With BLYP, we obtain for Ga(Si) in monoclinic SiP2O7 in P21/c (1 out of 4) (remark: doubtful) a total spin magnetic moment of the cell of 0.478 Bohr magnetons and a maximum spin magnetic moment on a single atom of 0.046 Bohr magnetons.
With r²SCAN, we obtain for Ge substituting for Si in TiIrCoSi in F-43m (1 in 8) (remark: not the ground state) a total spin magnetic moment of the cell of 16 Bohr magnetons and a maximum spin magnetic moment on a single atom of 1.660 Bohr magnetons.
Calculations on In(Pd) (site 1 of 5) in tetragonal CrPd14Ag in P4/mmm (1 out of 28) with GGA-PBEsol (remark: doubtful) yield a total spin magnetic moment of the cell of 4.675 Bohr magnetons.
Calculations on H(O) (1-fold site) in alpha-V2O5 (doped with 10% hydrogen) with PBEsol+SOC yield a total spin magnetic moment of the cell of 1 Bohr magnetons, a maximum spin magnetic moment on a single atom of 0.538 Bohr magnetons and a magnitude of the largest atomic orbital magnetic moment of 0.005 Bohr magnetons.